Within CCSD(T)//PBE0-D3(BJ), the gas-phase reaction WOF4(NHMe2) → WOF4 + HNMe2 is found to have a bond dissociation energy at 298 K (as an enthalpy) of 127.3 kJ mol⁻¹.
The reaction Si-H* + MoOCl4 → Si-Cl* + MoHOCl3 on Si-H-terminated α-cristobalite SiO2(101) (4.9 groups/nm²) (simulation cell cross-section 1.63 nm²) was studied in HSE06-D3(BJ)//r²SCAN+rVV10 (remark: r2SCAN+rVV10 missed its lab check on barriers), where its reaction barrier from the adsorbed state equals 1.13 eV and its ETS − E(separated reactants) equals 0.44 eV.
A metal with a share of the trapped electrons at interstitial H (charge -1; with two electrons trapped on metals) in a-InGaZnO4 model prepared by cooling at 3 K/ps was studied in LAK ΔSCF on r²SCAN geometries (remark: not checked against measurements; a learned potential made the glass; without the cell's charged background, about 0.2 eV higher per unit of positive charge; some sites may ionize in a larger cell; most sites include a lasting rearrangement of the glass; most sites are probably less stable than at charge +1), where its Ga 2p core-level shift (CLS) averaged over 10 Ga sites and referenced to the mean Ga binding energy in the defect-free film equals -0.48 eV, its lower end of the range of Ga 2p binding-energy shifts ΔEb at 10 Ga sites (zero at the Ga mean of the film without defects) equals -1.20 eV, its highest gallium 2p binding-energy shift among the 10 sites occupied by gallium, with that element's mean in the defect-free film taken as zero equals -0.12 eV, its Zn 2p core-level shift (CLS) averaged over 5 Zn sites and referenced to the mean Zn binding energy in the defect-free film equals -0.06 eV, its lower end of the range of Zn 2p binding-energy shifts ΔEb at 5 Zn sites (zero at the Zn mean of the film without defects) equals -0.25 eV and its highest zinc 2p binding-energy shift among the 5 sites occupied by zinc, with that element's mean in the defect-free film taken as zero equals 0.06 eV.
polar orthorhombic (Pca21) ZrO2 with Al on 12.5% of the cation sites and F on 6.25% of the anion sites (stress-free, one quasi-random Zr28Al4O60F4 cell) was studied in DFT (PBEsol) (remark: not checked against measurements; the polar phase is strongly distorted; a more distorted form of the stress-free polar phase is lower), where its mean high-frequency relative permittivity equals 5.10.
An In atom (bonded to 6 O; to 5 O without the defect; 3.72 Å from the defect) at interstitial H (charge -1; as H on metal; nearest metals Ga at 1.6 Å, In at 2.7 Å, Zn at 2.8 Å, In at 3.1 Å and Ga at 3.5 Å) in amorphous oxide with a metal composition of In:Ga:Zn = 2:2:1 was studied in DFT (r2SCAN) (remark: not checked against measurements; a learned potential made the glass; usually not the lowest form at this charge; includes a lasting rearrangement of the glass; without the cell's charged background, about 0.2 eV higher per unit of positive charge; with the core hole its sign may differ), where its initial-state ΔBE(In 1s) vs. the In mean in the defect-free film equals 0.21 eV and its initial-state In 1s core-level binding energy shift relative to the same atom in the defect-free structure equals -0.50 eV.
oxygen-deficient Al-doped rutile TiO2 (2 Ti-site Al and 1 O vacancy in 8 f.u.) (lowest-energy arrangement considered, -1% biaxial epitaxial strain, (001) film, space group Cm, No. 8) was studied in DFT-LDA (remark: not checked against measurements), where its energy of the strained cell relative to the stress-free cell equals 6.1 meV per formula unit and its average in-plane normal stress (positive in tension) equals -3.4 GPa.
Within transition-state theory on r²SCAN+rVV10, MoCl5 adsorbed on a full inhibitor layer of butylphosphonic acid (bound by BuPO3H2 + OH* → PC4H10O3* + H2O; 4.7 per nm²) on amorphous Ta2O5 surface bearing 4.7 OH groups per nm² (simulation cell cross-section 1.27 nm²) (remark: not checked against measurements; one patch of a glass that a learned potential made; the slab has a lower form; with estimated vibrations) is found to have an Ea(molecular desorption, 400 °C) in the Arrhenius rate law of 0.47 eV, a log10(ν_des / s⁻¹) for desorption of the intact molecule at 400 °C of 16.5, a log10 k_des (k_des in s⁻¹) for desorption of the intact molecule at 250 °C of 12.0 and a log10 k_des (k_des in s⁻¹) for desorption of the intact molecule at 400 °C of 13.0.
Within r²SCAN-D4/SMD//B3LYP-D4 with no outer waters and a literature proton hydration energy, the aqueous equilibrium [Hf(OH)2(H2O)6]²⁺ + NO3⁻ + H⁺ ⇌ [Hf(NO3)(OH)(H2O)5]²⁺ + 2 H2O (ligand, in any protonation state: nitrate) (remark: not checked against measurements, and ωB97M-V/SMD's mean absolute error on binding constants is 8.1 log units) is found to have a logarithm of the equilibrium constant (log_10 K) at 25 °C of 2.8.